{"formula": "AlZnBaSi2", "sg": "No. 119", "case": "neutral aluminum-site vacancy (VAl), pure-element reservoirs, 25-atom supercell", "xc": "r²SCAN", "E_form [eV]": -0.33}
{"formula": "NbTa4Ti2", "sg": "No. 2", "case": "neutral tantalum-on-niobium antisite defect (TaNb), pure-element reservoirs, 35-atom supercell", "xc": "HSE", "remark": "doubtful: it includes the strain energy of another functional's geometry", "E_form [eV]": 0.07}
{"formula": "Ga2Ti3Hf", "sg": "No. 26", "case": "neutral gallium-site vacancy (VGa) (next to 1 Hf and 8 Ti), pure-element reservoirs, 24-atom supercell", "xc": "GGA-PBEsol", "E_form [eV]": 2.69}
{"formula": "Zn2Ca2SiGe", "sg": "No. 187", "case": "neutral calcium-site vacancy (VCa), pure-element reservoirs, 24-atom supercell", "xc": "GGA-PBEsol", "E_form [eV]": 3.35}
{"formula": "Sn6InCu3Au2", "sg": "No. 148", "case": "neutral copper-site vacancy (VCu) (next to 1 Au, 1 In and 6 Sn), pure-element reservoirs, 24-atom supercell", "xc": "optB86b-vdW", "remark": "doubtful: it includes the strain energy of another functional's geometry", "E_form [eV]": 0.05}
{"formula": "YCu3O4", "sg": "Pm-3n", "case": "neutral C interstitial, 32-atom cell, from the pure elements", "xc": "GGA-PBEsol", "E_form [eV]": 3.60}
{"formula": "Rh6BaGe4", "sg": "No. 187", "case": "neutral rhodium-site vacancy (VRh) (5-fold site), pure-element reservoirs, 33-atom supercell", "xc": "DFT-LDA", "remark": "doubtful: it includes the strain energy of another functional's geometry", "E_form [eV]": 1.97}
{"formula": "ScY2MgC", "sg": "No. 123", "case": "neutral magnesium-on-scandium antisite defect (MgSc), pure-element reservoirs, 40-atom supercell", "xc": "HSE", "remark": "doubtful: it includes the strain energy of another functional's geometry", "E_form [eV]": 1.03}
{"formula": "Ca3ZrTa3N8", "sg": "R-3m", "case": "neutral Ca vacancy, 30-atom cell, from the pure elements", "xc": "GGA-PBEsol", "E_form [eV]": 3.23}
{"formula": "Sn4As3S", "sg": "No. 65", "case": "neutral tin-on-arsenic antisite defect (SnAs) (site 1 of 2), pure-element reservoirs, 32-atom supercell", "xc": "SevenNet-l3i5 (machine-learned potential)", "E_form [eV]": 0.39}
{"formula": "Y3CaSi8", "sg": "No. 115", "case": "neutral silicon-site vacancy (VSi) (site 3 of 4), pure-element reservoirs, 24-atom supercell", "xc": "SevenNet-l3i5 (machine-learned potential)", "remark": "doubtful: it relaxed to a cell whose proportions differ from the given one's by over 8%", "E_form [eV]": -0.30}
{"formula": "GaIn5P6", "sg": "No. 21", "case": "neutral phosphorus-site vacancy (VP) (next to 1 Ga and 3 In), pure-element reservoirs, 24-atom supercell", "xc": "DFT-LDA", "remark": "doubtful: it includes the strain energy of another functional's geometry", "E_form [eV]": 2.63}
{"formula": "AlGa3N2As2", "sg": "No. 6", "case": "neutral aluminum-on-arsenic antisite defect (AlAs) (next to 4 Ga), pure-element reservoirs, 32-atom supercell", "xc": "r²SCAN", "E_form [eV]": -0.05}
{"formula": "InGa3N4", "sg": "I-42m", "case": "neutral Ga-on-In antisite, 32-atom cell, from the pure elements", "xc": "r²SCAN+rVV10+SOC", "remark": "doubtful: it includes the strain energy of another functional's geometry", "E_form [eV]": -1.03}
{"formula": "PtIrMg4Si2", "sg": "No. 187", "case": "neutral silicon-site vacancy (VSi) (next to 3 Pt), pure-element reservoirs, 32-atom supercell", "xc": "vdW-DF2", "remark": "doubtful: it includes the strain energy of another functional's geometry", "E_form [eV]": 0.30}
{"formula": "Mg3AgZn8", "sg": "P3m1", "case": "neutral Mg vacancy (next to 4 Mg and 12 Zn), 36-atom cell, from the pure elements", "xc": "GGA-PBEsol", "E_form [eV]": 1.20}
{"formula": "TaNb4TiC6", "sg": "No. 1", "case": "neutral niobium-site vacancy (VNb) (site 4 of 4), pure-element reservoirs, 36-atom supercell", "xc": "r²SCAN", "E_form [eV]": 4.88}
{"formula": "Y4Rh3Au", "sg": "P4/mmm", "case": "neutral Y-on-Rh antisite (site 2 of 2), 32-atom cell, from the pure elements", "xc": "HSE", "remark": "doubtful: it includes the strain energy of another functional's geometry", "E_form [eV]": 3.92}
{"formula": "Zn5Be2S4Se3", "sg": "No. 160", "case": "neutral zinc-site vacancy (VZn) (site 4 of 5), pure-element reservoirs, 56-atom supercell", "xc": "HSE", "remark": "doubtful: it includes the strain energy of another functional's geometry", "E_form [eV]": 4.05}
{"formula": "Sr4Ba5", "sg": "No. 139", "case": "neutral strontium-on-barium antisite defect (SrBa) (next to 4 Ba and 4 Sr), 27-atom cell, Ba-rich growth conditions", "xc": "optB88-vdW", "remark": "doubtful: it includes the strain energy of another functional's geometry", "E_form [eV]": 0.01}
{"formula": "SnIn3", "sg": "No. 221", "case": "neutral carbon at an interstitial site (C_i), 32-atom cell, In-rich growth conditions", "xc": "HSE", "remark": "doubtful: it includes the strain energy of another functional's geometry", "E_form [eV]": 2.94}
{"formula": "Ag3In2GaSe6", "sg": "C2", "case": "neutral In-on-Ag antisite (site 1 of 4), 24-atom cell, from the pure elements", "xc": "DFT-LDA", "remark": "doubtful: it includes the strain energy of another functional's geometry", "E_form [eV]": 0.20}
{"formula": "Ba2Au2SnAs", "sg": "P-6m2", "case": "neutral As vacancy, 24-atom cell, from the pure elements", "xc": "GGA-PBEsol", "remark": "doubtful", "E_form [eV]": 1.99}
{"formula": "Pd5Al3", "sg": "P63/mcm", "case": "neutral Al vacancy, 32-atom cell, Al-rich", "xc": "r²SCAN", "E_form [eV]": 2.67}
{"formula": "Ge6C", "sg": "R3m", "case": "neutral Ge vacancy (site 8 of 12), 42-atom cell, C-rich", "xc": "AM05", "remark": "doubtful: it includes the strain energy of another functional's geometry", "E_form [eV]": 1.81}
{"formula": "Sc4GaC2Bi", "sg": "No. 187", "case": "neutral scandium-site vacancy (VSc) (site 1 of 2), pure-element reservoirs, 32-atom supercell", "xc": "WC", "remark": "doubtful: it includes the strain energy of another functional's geometry", "E_form [eV]": 4.86}
{"formula": "In3PAs2", "sg": "No. 4", "case": "neutral indium-site vacancy (VIn) (site 2 of 3), pure-element reservoirs, 24-atom supercell", "xc": "HSE", "remark": "doubtful: it includes the strain energy of another functional's geometry", "E_form [eV]": 4.80}
{"formula": "HfSc2Mg", "sg": "No. 166", "case": "neutral magnesium-site vacancy (VMg), pure-element reservoirs, 36-atom supercell", "xc": "HSE", "remark": "doubtful: it includes the strain energy of another functional's geometry", "E_form [eV]": 1.64}
{"formula": "Ba2TlNbO6", "sg": "R-3", "case": "neutral H interstitial, 30-atom cell, from the pure elements", "xc": "GGA-PBEsol", "E_form [eV]": 0.64}
{"formula": "Ca2NH", "sg": "No. 227", "case": "neutral hydrogen interstitial (H_i), pure-element reservoirs, 32-atom supercell", "xc": "SevenNet-0+D3(BJ) (machine-learned potential)", "E_form [eV]": -0.15}
{"formula": "PtCaN", "sg": "No. 131", "case": "neutral calcium-site vacancy (VCa), pure-element reservoirs, 24-atom supercell", "xc": "DFT-LDA", "remark": "doubtful: it includes the strain energy of another functional's geometry", "E_form [eV]": 4.59}
{"formula": "WTaSe4", "sg": "No. 51", "case": "neutral tungsten-site vacancy (VW), pure-element reservoirs, 24-atom supercell", "xc": "rVV10", "E_form [eV]": 2.73}